Calculated properties

TiO2(B) by PBEsol+U -> mean electron effective mass 2.55 m_e; vs measured: TiO2 (anatase, I41/amd): electron mass = 1 m_e (single crystal)